Calculated properties

Ca2La2Pd2CuAg (Cm) / HSE / computed electronic band gap: 0.00 eV
ZrFeZn5 (P4/mmm) / r²SCAN / net spin moment: 0.34 Bohr magnetons per atom